Computed values

Compound, System, Theory, ⁶⁹Ga quadrupole coupling constant [MHz], Site spin magnetisation (Voronoi-cell integration) [electrons]
GaN, "complex of a gallium vacancy and iron replacing gallium (VGa–FeGa), charge -3, spin 5/2, about C1 symmetry, nucleus: Ga with 4 N at 1.92 to 1.96 Å, 3.2 Å from the atom with the most spin, the higher in isotropic coupling's size of 2 such", DD-PBE0 on HSE06 geometries, -9.16, 0.010